Relaxed structures from a DFT study of these cases:
- an As dangling bond (backed by three Ga) with added H near the interface of HfO2 on GaAs(110)
- an As dangling bond (backed by three Ga) near the interface of HfO2 on GaAs(110)

They can include metastable forms and reference structures, such as a clean host or a free molecule. Learned potentials proposed many of the starting structures, and made any amorphous part.

A periodic cell (As48Ga48H4Hf39O78, charge -2), relaxed in r2SCAN:
217
Lattice="11.3358 0 0 0 12.0234 0 -0.0142 0.5917 27.5038" pbc="T T T"
As 7.056 0.113 0.033
Ga 8.17 2.283 0.132
As 1.249 0.126 0.331
As 6.906 4.412 0.28
As 7.109 8.333 0.254
Ga 2.832 2.057 0.458
As 1.343 4.055 0.459
Ga 8.589 10.234 0.514
Ga 8.412 6.323 0.617
Ga 2.651 10.167 0.604
Ga 2.65 6.043 0.813
As 1.286 8.082 0.755
Ga 5.832 0.191 2.196
As 9.813 2.194 2.209
Ga 5.834 8.263 2.324
Ga 11.332 0.233 2.41
As 4.305 2.137 2.432
Ga 5.654 4.204 2.387
As 4.332 10.225 2.376
Ga 11.289 4.118 2.454
As 9.921 6.162 2.535
As 4.354 6.26 2.5
As 9.943 10.257 2.555
Ga 11.232 8.209 2.716
Ga 8.508 2.171 4.304
As 1.438 0.217 4.428
As 7.08 0.176 4.357
Ga 2.911 2.177 4.439
As 1.466 4.179 4.403
As 7.077 4.166 4.412
Ga 2.885 10.243 4.389
Ga 2.876 6.209 4.465
Ga 8.473 6.178 4.487
As 7.097 8.21 4.451
Ga 8.5 10.222 4.501
As 1.471 8.22 4.561
As 9.932 2.193 6.34
Ga 0.027 0.198 6.447
Ga 5.693 0.185 6.371
Ga 0.033 4.19 6.389
Ga 5.687 4.182 6.433
Ga 5.686 8.216 6.44
As 4.258 10.217 6.432
As 4.274 2.18 6.475
As 4.284 6.197 6.48
As 9.937 6.192 6.46
Ga 0.022 8.204 6.529
As 9.948 10.211 6.493
Ga 8.521 2.192 8.352
As 1.459 4.197 8.383
As 7.093 4.189 8.448
Ga 2.842 10.221 8.445
As 7.115 12.195 8.375
As 1.413 0.19 8.494
Ga 2.851 2.175 8.471
Ga 2.873 6.201 8.488
Ga 8.514 6.198 8.453
As 1.448 8.193 8.52
As 7.096 8.214 8.458
Ga 8.548 10.198 8.499
As 9.972 2.208 10.339
Ga 0.062 4.205 10.366
Ga 5.638 4.184 10.441
Ga 5.656 8.242 10.446
Ga 5.681 12.198 10.355
As 4.242 2.163 10.488
As 4.266 6.215 10.514
As 9.929 6.181 10.454
Ga 0.052 8.152 10.537
As 4.203 10.224 10.474
As 9.992 10.17 10.516
Ga 0.025 12.215 10.546
As 7.268 12.191 12.235
Ga 8.496 2.282 12.261
As 1.522 4.178 12.328
As 7.026 4.199 12.446
Ga 8.385 6.22 12.363
As 7.025 8.238 12.456
Ga 8.574 10.131 12.51
Ga 2.737 10.213 12.5
Ga 2.911 2.139 12.589
Ga 2.974 6.152 12.639
As 1.45 8.119 12.577
As 1.364 12.238 12.646
Ga 5.659 12.112 13.965
Ga 11.323 4.496 14.149
As 10.021 2.335 14.205
As 9.668 6.237 14.412
Ga 11.174 8.194 14.436
As 4.147 10.23 14.42
Ga 5.676 4.169 14.534
Ga 5.638 8.245 14.508
As 4.324 2.075 14.584
Ga 11.121 12.221 14.644
As 4.277 6.194 14.741
As 9.789 10.189 14.689
H 8.968 2.41 15.289
O 1.164 5.063 15.415
O 6.462 11.673 15.622
H 6.595 8.459 15.721
O 7.003 4.127 15.953
O 0.397 8.02 16.328
O 0.078 0.703 16.517
Hf 8.315 5.622 16.738
Hf 4.359 11.906 16.659
Hf 1.567 6.248 16.835
O 8.655 7.885 17.203
O 9.062 3.823 17.287
O 6.506 6.288 17.446
Hf 10.233 9.051 17.371
Hf 7.237 11.63 17.411
O 3.072 1.18 17.487
O 5.834 1.204 17.486
O 2.71 10.739 17.511
Hf 6.907 2.872 17.624
O 8.507 1.325 17.658
Hf 10.377 2.336 17.668
O 2.887 4.909 17.7
O 3.213 7.473 17.668
O 5.355 10.524 17.816
O 8.97 10.65 17.807
O 5.082 3.797 17.877
O 0.236 5.515 18.042
Hf 4.624 5.939 18.075
Hf 1.278 12.187 18.08
O 1.072 2.458 18.2
Hf 3.197 3.016 18.402
Hf 3.667 9.278 18.541
O 8.74 5.95 18.713
O 0.014 10.429 18.736
Hf 7.407 7.555 18.941
O 10.793 0.918 19.134
O 10.625 7.935 19.074
O 5.27 7.791 19.244
O 7.269 11.772 19.497
O 10.405 3.416 19.648
Hf 10.558 5.928 19.641
Hf 9.346 11.642 19.635
O 7.142 3.212 19.652
O 2.125 9.066 19.905
O 7.695 9.253 19.885
O 1.923 0.69 19.99
O 4.33 2.167 20.042
O 4.858 5.259 20.028
O 2.228 3.763 20.053
O 4.199 10.316 20.259
Hf 0.714 2.413 20.46
Hf 0.135 9.141 20.455
O 7.224 6.682 20.747
Hf 6.266 10.456 20.652
Hf 8.768 3.323 20.924
O 8.928 1.21 20.981
Hf 5.508 3.475 20.991
O 0.677 6.39 21.032
O 9.432 5.215 21.188
O 10.102 10.602 21.169
Hf 3.471 0.613 21.264
Hf 5.276 6.853 21.328
O 3.294 7.077 21.498
Hf 2.264 5.176 21.577
O 5.402 12.104 21.583
O 10.091 8.056 21.712
Hf 3.121 9.173 21.828
O 5.323 8.845 21.98
O 0.151 1.28 22.096
O 0.866 3.704 22.12
O 7.229 4.243 22.107
O 4.074 4.254 22.264
O 1.136 8.913 22.277
O 7.468 10.819 22.323
Hf 8.187 6.135 22.538
O 2.978 11.106 22.54
O 2.845 1.892 22.581
O 5.877 2.295 22.709
Hf 9.668 0.859 22.887
O 9.315 2.957 22.858
Hf 9.13 9.557 22.856
O 7.783 8.058 23.025
Hf 0.183 7.25 23.106
O 5.914 6.383 23.151
O 1.761 5.883 23.397
Hf 6.207 12.275 23.397
O 9.997 6.005 23.603
Hf 0.915 2.422 23.772
O 10.054 11.141 23.846
O 7.888 1.101 24.041
Hf 4.197 3.027 23.984
Hf 7.601 3.142 24.046
Hf 6.135 8.795 23.98
O 3.379 8.95 23.97
O 10.228 8.551 24.233
O 5.392 10.652 24.248
O 4.53 0.96 24.482
O 7.825 5.28 24.478
O 10.679 1.459 24.634
H 7.766 9.736 24.572
Hf 3.365 11.344 24.554
O 1.679 12.454 24.676
O 3.986 5.038 24.802
O 2.397 3.216 24.858
O 0.164 4.225 24.934
O 5.909 3.523 25.008
Hf 5.804 5.698 25.154
O 0.875 7.27 25.204
Hf 2.019 5.265 25.312
Hf 9.789 5.094 25.398
O 0.916 9.878 25.376
Hf 11.277 11.68 25.445
O 5.699 7.632 25.462
Hf 2.531 8.556 25.699
O 8.804 3.352 25.805
Hf 10.698 8.591 26.141
O 3.377 10.341 26.349
O 3.124 6.779 26.437
O 9.733 6.776 26.582
O 10.018 10.446 26.664
H 3.874 2.634 26.809

A periodic cell (As48Ga48H4Hf39O78), relaxed in r2SCAN:
217
Lattice="11.3358 0 0 0 12.0234 0 -0.0142 0.5917 27.5038" pbc="T T T"
As 7.035 0.108 0.009
Ga 8.205 2.257 0.09
As 1.241 0.105 0.328
As 6.893 4.34 0.292
Ga 2.834 2.021 0.444
As 1.364 4.032 0.45
Ga 8.631 10.305 0.412
Ga 8.485 6.14 0.596
As 7.307 8.25 0.553
Ga 2.633 10.142 0.593
As 1.277 8.064 0.75
Ga 2.646 6.035 0.788
Ga 5.84 0.164 2.199
As 9.801 2.163 2.197
Ga 11.312 0.202 2.389
As 4.294 2.106 2.432
Ga 11.303 4.064 2.425
Ga 5.66 4.157 2.404
Ga 5.722 8.218 2.409
As 4.308 10.221 2.376
As 4.326 6.199 2.508
As 9.929 6.123 2.572
As 9.914 10.203 2.551
Ga 11.235 8.168 2.696
Ga 8.509 2.147 4.302
As 1.405 0.185 4.426
As 7.067 0.164 4.359
Ga 2.889 2.142 4.429
As 7.06 4.133 4.43
As 1.44 4.157 4.404
Ga 2.865 10.222 4.396
Ga 8.452 6.133 4.498
Ga 2.848 6.179 4.469
As 7.098 8.184 4.479
Ga 8.481 10.204 4.504
As 1.45 8.204 4.563
As 9.912 2.178 6.343
Ga 5.671 0.171 6.372
Ga 0.011 4.17 6.391
Ga 5.66 4.16 6.443
As 4.232 10.209 6.437
Ga 0.011 0.184 6.455
As 4.24 2.167 6.471
As 4.256 6.184 6.48
As 9.917 6.179 6.468
Ga 0.001 8.186 6.53
Ga 5.65 8.202 6.453
As 9.931 10.201 6.497
Ga 8.497 2.183 8.357
As 1.433 4.193 8.383
As 7.065 4.183 8.45
As 7.085 12.195 8.373
As 1.389 0.185 8.5
Ga 2.826 2.168 8.476
Ga 2.846 6.191 8.489
Ga 8.484 6.19 8.458
As 1.423 8.19 8.52
As 7.073 8.211 8.461
Ga 2.816 10.214 8.453
Ga 8.519 10.195 8.502
As 9.945 2.212 10.338
Ga 0.037 4.205 10.369
Ga 5.611 4.183 10.447
Ga 5.653 12.2 10.36
As 4.215 2.166 10.489
As 4.24 6.219 10.508
As 9.903 6.184 10.45
Ga 0.023 8.153 10.538
Ga 5.624 8.244 10.45
As 4.176 10.228 10.478
As 9.965 10.176 10.513
Ga 0.001 12.216 10.556
As 7.243 12.199 12.23
Ga 8.47 2.288 12.263
As 1.495 4.184 12.325
As 7 4.208 12.445
Ga 8.36 6.225 12.364
As 7 8.245 12.452
Ga 8.549 10.138 12.516
Ga 2.709 10.219 12.506
Ga 2.888 2.148 12.597
Ga 2.944 6.158 12.635
As 1.423 8.13 12.57
As 1.342 12.247 12.649
Ga 5.641 12.122 13.967
As 9.994 2.348 14.201
Ga 11.3 4.509 14.151
As 9.647 6.253 14.405
Ga 11.153 8.206 14.436
As 4.126 10.242 14.419
Ga 5.656 4.182 14.542
Ga 5.609 8.256 14.506
As 4.306 2.088 14.584
As 4.249 6.208 14.725
As 9.764 10.202 14.683
Ga 11.097 12.235 14.65
H 8.941 2.419 15.283
O 1.146 5.081 15.407
O 6.445 11.676 15.621
H 6.577 8.466 15.711
O 6.989 4.146 15.953
O 0.392 8.032 16.315
O 0.077 0.72 16.513
Hf 8.308 5.638 16.741
Hf 4.362 11.911 16.664
Hf 1.577 6.262 16.824
O 8.654 7.899 17.207
O 9.055 3.836 17.285
Hf 10.236 9.061 17.37
Hf 7.243 11.643 17.405
O 3.078 1.19 17.487
O 5.839 1.217 17.481
O 6.503 6.306 17.458
O 2.717 10.748 17.514
Hf 6.914 2.883 17.622
O 8.512 1.337 17.653
Hf 10.381 2.35 17.664
O 2.9 4.917 17.682
O 3.225 7.487 17.672
O 5.363 10.531 17.822
O 8.977 10.662 17.806
O 5.094 3.811 17.902
O 0.254 5.53 18.041
Hf 4.627 5.951 18.094
Hf 1.283 12.2 18.078
O 1.078 2.468 18.199
Hf 3.205 3.026 18.393
Hf 3.679 9.293 18.543
O 8.748 5.965 18.717
O 0.024 10.442 18.732
Hf 7.415 7.57 18.951
O 10.799 0.932 19.13
O 10.645 7.951 19.07
O 5.276 7.807 19.267
O 7.277 11.784 19.493
O 10.413 3.43 19.646
Hf 10.572 5.946 19.634
Hf 9.353 11.654 19.63
O 7.152 3.223 19.655
O 2.143 9.079 19.913
O 7.708 9.265 19.9
O 1.93 0.698 19.992
O 2.243 3.773 20.045
O 4.851 5.274 20.048
O 4.335 2.169 20.051
O 4.199 10.358 20.265
Hf 0.725 2.423 20.45
Hf 0.155 9.161 20.446
Hf 6.273 10.473 20.653
O 7.228 6.689 20.758
Hf 8.778 3.341 20.914
O 8.941 1.228 20.982
Hf 5.515 3.485 20.977
O 0.693 6.39 21.039
O 9.447 5.23 21.186
O 10.117 10.613 21.163
Hf 3.488 0.604 21.259
Hf 5.286 6.876 21.34
O 3.304 7.091 21.499
Hf 2.294 5.18 21.564
O 5.425 12.125 21.596
O 10.109 8.063 21.7
Hf 3.14 9.184 21.826
O 5.337 8.867 21.973
O 0.17 1.29 22.094
O 0.905 3.706 22.121
O 7.228 4.282 22.105
O 4.099 4.263 22.279
O 1.154 8.927 22.286
O 7.492 10.834 22.328
Hf 8.216 6.153 22.532
O 2.884 1.881 22.6
O 3.014 11.105 22.572
O 5.921 2.315 22.727
Hf 9.148 9.57 22.833
Hf 9.684 0.881 22.882
O 9.321 2.979 22.857
O 7.803 8.077 23.013
Hf 0.208 7.249 23.077
O 5.891 6.479 23.215
O 1.791 5.893 23.391
Hf 6.242 12.272 23.403
O 10.023 6.006 23.593
Hf 0.961 2.419 23.759
O 10.073 11.15 23.836
Hf 4.231 3.04 23.99
Hf 7.589 3.155 24.009
Hf 6.156 8.775 23.997
O 3.443 8.911 23.981
O 7.912 1.117 24.054
O 10.236 8.547 24.218
O 5.425 10.65 24.266
O 4.576 0.973 24.508
O 7.84 5.288 24.469
O 10.713 1.468 24.627
H 7.775 9.724 24.608
Hf 3.417 11.365 24.566
O 1.708 12.447 24.692
O 4.014 5.061 24.812
O 2.433 3.222 24.867
O 0.2 4.218 24.92
O 5.931 3.555 25.032
Hf 5.834 5.725 25.162
O 0.881 7.261 25.206
Hf 2.046 5.268 25.291
Hf 9.82 5.071 25.364
O 0.919 9.865 25.38
Hf 11.299 11.687 25.414
O 5.908 7.668 25.588
Hf 2.537 8.559 25.675
O 8.823 3.351 25.806
Hf 10.71 8.575 26.105
O 3.158 6.8 26.438
O 3.386 10.331 26.358
O 9.748 6.74 26.588
O 10.012 10.439 26.645
H 3.895 2.569 26.818

A periodic cell (As48Ga48H4Hf39O78), relaxed in r2SCAN:
217
Lattice="11.3358 0 0 0 12.0234 0 -0.0142 0.5917 27.5038" pbc="T T T"
Ga 8.208 2.254 0.102
As 1.23 0.115 0.297
As 6.884 4.332 0.291
Ga 2.818 2.05 0.427
As 1.291 4.031 0.411
Ga 8.681 10.398 0.417
Ga 8.511 6.096 0.604
As 7.337 8.254 0.647
Ga 2.634 10.162 0.569
As 1.275 8.08 0.71
Ga 2.594 6.019 0.785
H 8.186 8.358 1.901
Ga 5.828 0.178 2.19
As 9.805 2.172 2.195
Ga 0.012 0.235 2.404
As 4.277 2.107 2.414
Ga 5.646 4.155 2.417
As 4.277 10.243 2.365
Ga 11.309 4.074 2.464
As 4.269 6.166 2.5
Ga 5.602 8.206 2.459
As 9.944 10.271 2.52
As 9.95 6.114 2.551
Ga 11.224 8.201 2.681
As 7.061 0.164 4.341
Ga 8.498 2.151 4.3
As 1.418 0.207 4.429
As 1.452 4.134 4.419
As 7.062 4.142 4.421
Ga 2.846 10.232 4.404
Ga 2.911 2.149 4.451
Ga 2.825 6.176 4.494
Ga 8.446 6.158 4.483
As 1.44 8.202 4.542
As 7.047 8.188 4.461
Ga 8.468 10.206 4.472
As 9.907 2.174 6.337
Ga -0.003 0.18 6.448
Ga 5.674 0.165 6.369
Ga 0.003 4.169 6.397
Ga 5.666 4.167 6.447
As 4.237 10.201 6.427
As 4.264 2.161 6.478
As 4.26 6.18 6.483
As 9.912 6.178 6.45
Ga 5.659 8.199 6.471
Ga 11.331 8.188 6.523
As 9.919 10.19 6.465
Ga 8.497 2.179 8.355
As 1.439 4.185 8.381
As 7.076 4.177 8.45
Ga 2.819 10.209 8.445
As 7.101 12.179 8.363
Ga 2.827 2.161 8.471
Ga 2.85 6.188 8.495
Ga 8.496 6.184 8.456
As 1.429 8.18 8.505
As 7.081 8.199 8.468
Ga 8.529 10.183 8.491
As 1.39 12.199 8.484
As 9.96 2.201 10.334
Ga 5.661 12.188 10.341
Ga 0.049 4.197 10.37
Ga 5.617 4.176 10.443
As 4.225 2.153 10.482
As 4.249 6.206 10.519
As 9.919 6.173 10.45
Ga 0.041 8.143 10.529
Ga 5.636 8.233 10.454
As 4.187 10.216 10.466
As 9.982 10.159 10.503
Ga 0.008 12.207 10.542
As 7.265 12.185 12.207
Ga 8.483 2.278 12.253
As 1.509 4.171 12.335
As 7.018 4.195 12.441
Ga 8.375 6.215 12.36
As 7.014 8.231 12.456
Ga 8.56 10.123 12.496
Ga 2.73 10.212 12.497
Ga 2.899 2.133 12.586
Ga 2.96 6.145 12.648
As 1.446 8.117 12.567
As 1.355 12.233 12.638
Ga 5.666 12.108 13.936
As 10.003 2.334 14.206
Ga 11.311 4.494 14.155
As 9.662 6.243 14.41
Ga 11.172 8.196 14.417
As 4.148 10.234 14.414
Ga 5.684 4.169 14.531
Ga 5.638 8.249 14.511
As 4.334 2.07 14.571
Ga 11.119 12.227 14.63
As 9.785 10.193 14.68
As 4.282 6.19 14.752
H 8.948 2.389 15.291
O 1.148 5.045 15.436
O 6.49 11.69 15.594
H 6.592 8.471 15.726
O 7.02 4.141 15.959
O 0.407 8.02 16.312
O 0.087 0.73 16.514
Hf 4.375 11.939 16.619
Hf 8.329 5.63 16.739
Hf 1.575 6.259 16.82
O 8.666 7.91 17.22
O 9.071 3.834 17.306
Hf 10.25 9.078 17.329
O 6.533 6.318 17.441
Hf 7.241 11.626 17.382
O 3.092 1.202 17.474
O 5.864 1.211 17.466
O 2.745 10.763 17.485
Hf 10.399 2.345 17.644
Hf 6.934 2.881 17.621
O 3.246 7.503 17.64
O 8.539 1.325 17.695
O 2.902 4.929 17.707
O 5.385 10.523 17.775
O 8.989 10.672 17.817
O 5.105 3.799 17.868
Hf 4.645 5.96 18.029
O 0.25 5.548 18.054
Hf 1.304 12.202 18.06
O 1.09 2.48 18.203
Hf 3.221 3.033 18.382
Hf 3.72 9.309 18.484
O 8.725 5.967 18.747
O 0.087 10.431 18.668
Hf 7.431 7.589 18.94
O 10.82 0.949 19.133
O 10.645 7.955 19.053
O 5.291 7.785 19.245
O 7.254 11.805 19.491
Hf 10.559 5.951 19.643
Hf 9.329 11.713 19.604
O 7.169 3.239 19.66
O 10.429 3.478 19.675
O 2.171 9.085 19.871
O 7.716 9.292 19.9
O 1.942 0.684 19.988
O 4.356 2.151 20.045
O 4.924 5.253 19.995
O 2.27 3.76 20.051
O 4.217 10.384 20.227
Hf 0.732 2.423 20.435
Hf 0.181 9.171 20.371
Hf 6.291 10.49 20.66
O 7.261 6.833 20.837
Hf 8.79 3.411 20.931
O 8.938 1.268 20.974
Hf 5.54 3.467 20.966
O 0.687 6.397 21.041
O 10.148 10.617 21.081
Hf 3.504 0.595 21.244
O 9.422 5.3 21.233
Hf 5.275 6.815 21.288
O 3.301 7.08 21.455
Hf 2.282 5.175 21.555
O 5.438 12.118 21.623
O 10.063 8.048 21.678
Hf 3.143 9.174 21.751
O 5.309 8.842 21.898
O 0.173 1.293 22.084
O 0.907 3.707 22.111
O 7.227 4.357 22.121
O 1.156 8.93 22.24
O 4.122 4.293 22.251
O 7.554 10.874 22.344
O 2.908 1.874 22.588
Hf 8.196 6.273 22.588
O 3.074 11.066 22.584
O 5.949 2.33 22.711
Hf 9.209 9.585 22.732
Hf 9.676 0.905 22.864
O 9.333 3.005 22.856
Hf 0.216 7.254 23.06
O 5.873 6.525 23.213
O 7.756 8.279 23.333
O 1.798 5.899 23.38
Hf 6.275 12.283 23.413
O 10.011 6.055 23.617
Hf 0.961 2.426 23.744
O 10.046 11.149 23.792
Hf 4.243 3.058 23.966
Hf 7.605 3.195 24.007
Hf 5.826 8.655 23.957
O 3.563 8.807 23.961
O 7.927 1.149 24.055
O 10.263 8.603 24.175
O 5.553 10.617 24.314
O 4.608 0.976 24.499
O 7.827 5.333 24.489
O 10.725 1.456 24.61
Hf 3.434 11.404 24.569
O 1.732 12.452 24.673
O 2.445 3.226 24.835
O 4.027 5.06 24.802
O 0.203 4.217 24.875
O 5.935 3.543 25.024
Hf 5.841 5.701 25.226
O 0.889 7.279 25.167
Hf 2.051 5.262 25.285
O 0.958 9.876 25.327
Hf 9.84 5.076 25.372
Hf 11.313 11.678 25.391
O 5.797 7.644 25.623
Hf 2.55 8.551 25.67
O 8.826 3.371 25.79
Hf 10.727 8.573 26.079
O 3.413 10.329 26.316
O 3.126 6.785 26.425
O 9.753 6.767 26.558
O 10.003 10.436 26.58
H 3.876 2.616 26.793
As 7.003 0.709 27.474

A periodic cell (As48Ga48H4Hf39O78, charge -1, net moment 1 μB), relaxed in r2SCAN:
217
Lattice="11.3358 0 0 0 12.0234 0 -0.0142 0.5917 27.5038" pbc="T T T"
As 7.148 0.221 0.021
Ga 8.481 2.348 0.12
As 1.237 0.109 0.325
As 6.913 4.352 0.261
Ga 2.826 2.051 0.449
As 1.315 4.041 0.452
Ga 8.693 10.41 0.503
Ga 8.481 6.169 0.616
Ga 2.657 10.16 0.587
As 1.291 8.08 0.725
As 7.345 8.347 0.662
Ga 2.631 6.022 0.814
Ga 5.899 0.214 2.189
As 4.313 2.119 2.42
As 9.856 2.146 2.358
Ga 5.688 4.166 2.391
As 4.33 10.263 2.375
Ga 0.044 0.22 2.461
Ga 11.318 4.068 2.498
As 4.343 6.208 2.51
Ga 5.707 8.251 2.506
As 9.946 6.124 2.555
As 9.977 10.243 2.574
Ga 11.252 8.182 2.708
As 7.094 0.174 4.377
Ga 8.556 2.147 4.413
As 7.094 4.134 4.429
As 1.49 4.161 4.434
Ga 2.898 10.231 4.415
As 1.469 0.2 4.466
Ga 2.939 2.162 4.453
Ga 8.479 6.147 4.504
Ga 2.883 6.189 4.498
As 7.115 8.196 4.506
Ga 8.51 10.223 4.517
As 1.482 8.204 4.561
Ga 5.703 0.166 6.388
As 9.952 2.183 6.436
Ga 0.049 4.177 6.418
Ga 5.701 4.167 6.449
Ga 0.04 0.187 6.478
As 4.291 2.164 6.489
As 4.298 6.182 6.506
As 9.946 6.177 6.471
Ga 0.029 8.19 6.534
Ga 5.695 8.199 6.491
As 4.272 10.196 6.452
As 9.96 10.2 6.504
Ga 8.531 2.18 8.422
As 1.474 4.189 8.406
As 7.127 12.182 8.389
Ga 2.858 2.163 8.481
As 7.101 4.176 8.465
Ga 2.884 6.191 8.514
Ga 8.524 6.181 8.469
As 1.456 8.179 8.524
As 7.114 8.2 8.49
Ga 2.849 10.204 8.461
Ga 8.558 10.187 8.513
As 1.427 12.199 8.515
As 9.987 2.201 10.394
Ga 0.074 4.197 10.386
Ga 5.638 4.177 10.449
Ga 5.683 12.187 10.357
As 4.249 2.153 10.496
As 4.271 6.208 10.545
As 9.939 6.169 10.466
Ga 0.061 8.139 10.541
Ga 5.662 8.23 10.468
As 4.211 10.211 10.485
As 10.005 10.158 10.525
Ga 0.034 12.203 10.562
As 7.278 12.185 12.23
Ga 8.498 2.277 12.297
As 1.531 4.17 12.348
As 7.033 4.193 12.448
Ga 8.392 6.212 12.371
As 7.034 8.23 12.472
Ga 8.574 10.125 12.507
Ga 2.744 10.199 12.504
Ga 2.913 2.128 12.591
As 1.456 8.109 12.585
Ga 2.978 6.144 12.674
As 1.376 12.224 12.656
Ga 5.661 12.101 13.944
As 10.03 2.337 14.238
Ga -0.006 4.5 14.161
As 9.669 6.234 14.424
Ga 11.169 8.194 14.426
As 4.153 10.222 14.422
Ga 5.69 4.164 14.525
Ga 5.657 8.249 14.524
As 4.337 2.067 14.575
Ga 11.127 12.217 14.633
As 9.788 10.189 14.686
As 4.309 6.186 14.77
H 9 2.383 15.349
O 1.179 5.081 15.416
O 6.478 11.683 15.598
H 6.602 8.487 15.743
O 7.015 4.129 15.947
O 0.385 8.032 16.326
O 0.065 0.706 16.516
Hf 4.344 11.933 16.626
Hf 8.313 5.623 16.746
Hf 1.533 6.268 16.842
O 8.643 7.885 17.215
O 9.04 3.826 17.318
Hf 10.214 9.067 17.342
O 6.508 6.301 17.423
Hf 7.213 11.62 17.389
O 3.052 1.195 17.467
O 5.823 1.198 17.469
O 2.705 10.755 17.48
Hf 10.364 2.333 17.639
Hf 6.892 2.872 17.606
O 3.2 7.498 17.625
O 8.499 1.319 17.67
O 2.852 4.934 17.724
O 5.056 3.788 17.824
O 5.346 10.518 17.777
O 8.96 10.665 17.801
O 0.176 5.535 18.024
Hf 4.61 5.953 17.997
Hf 1.271 12.19 18.065
O 1.053 2.474 18.196
Hf 3.174 3.03 18.38
Hf 3.677 9.298 18.483
O 0.035 10.421 18.69
O 8.679 5.95 18.759
Hf 7.386 7.573 18.937
O 10.783 0.938 19.124
O 10.599 7.938 19.061
O 5.251 7.774 19.215
O 7.228 11.793 19.487
O 7.118 3.219 19.635
Hf 10.518 5.93 19.646
Hf 9.305 11.688 19.608
O 10.399 3.475 19.667
O 2.12 9.071 19.862
O 7.681 9.288 19.861
O 1.903 0.679 19.986
O 4.304 2.15 20.02
O 4.905 5.244 19.955
O 2.219 3.759 20.053
O 4.172 10.362 20.217
Hf 0.692 2.417 20.444
Hf 0.135 9.144 20.389
Hf 6.251 10.471 20.642
O 7.217 6.844 20.836
O 8.908 1.249 20.945
Hf 8.746 3.405 20.902
Hf 5.494 3.461 20.947
O 0.638 6.406 21.033
O 10.107 10.601 21.099
Hf 3.46 0.602 21.244
O 9.384 5.293 21.233
Hf 5.226 6.783 21.28
O 3.253 7.071 21.436
Hf 2.221 5.177 21.562
O 5.393 12.099 21.59
O 10.005 8.037 21.702
Hf 3.096 9.165 21.746
O 5.263 8.823 21.871
O 0.137 1.283 22.082
O 0.844 3.709 22.111
O 7.179 4.354 22.082
O 4.079 4.317 22.221
O 1.111 8.917 22.239
O 7.497 10.843 22.327
O 2.848 1.893 22.563
Hf 8.16 6.278 22.594
O 3.022 11.069 22.568
O 5.854 2.318 22.663
O 9.29 2.982 22.797
Hf 9.165 9.581 22.756
Hf 9.631 0.897 22.85
Hf 0.16 7.246 23.091
O 5.819 6.521 23.189
O 1.74 5.89 23.386
O 7.715 8.272 23.352
Hf 6.209 12.275 23.389
O 9.963 6.051 23.645
Hf 0.902 2.43 23.753
O 9.991 11.149 23.809
Hf 4.188 3.063 23.941
Hf 5.768 8.644 23.92
O 3.503 8.815 23.936
O 7.863 1.143 23.987
Hf 7.557 3.205 23.954
O 10.238 8.613 24.194
O 5.498 10.606 24.292
O 4.545 0.964 24.471
O 7.747 5.362 24.469
O 10.674 1.448 24.603
Hf 3.369 11.392 24.564
O 1.688 12.468 24.668
O 2.395 3.218 24.833
O 3.972 5.05 24.783
O 0.154 4.218 24.906
O 5.881 3.533 24.983
Hf 5.791 5.681 25.234
O 0.866 7.288 25.177
Hf 2.004 5.253 25.303
O 0.956 9.897 25.323
Hf 9.768 5.039 25.418
Hf 11.274 11.675 25.403
O 8.779 3.331 25.573
O 5.656 7.632 25.575
Hf 2.536 8.543 25.677
Hf 10.711 8.574 26.103
O 3.409 10.32 26.316
O 3.093 6.77 26.428
O 9.689 6.828 26.558
O 10.007 10.438 26.615
H 3.863 2.622 26.794
H 6.418 8.92 26.978
